Within PET-MAD-S 1.6+D3(BJ) (machine-learned potential), Sn$_2$TiZrS$_2$Se$_6$ (space group Cm, no. 8) (remark: doubtful: the cell and its end members may not have kept one structure) is found to have a mixing enthalpy with respect to P3m1 TiSnSSe$_3$ and P3m1 ZrSnSSe$_3$ of 3.384 meV per atom.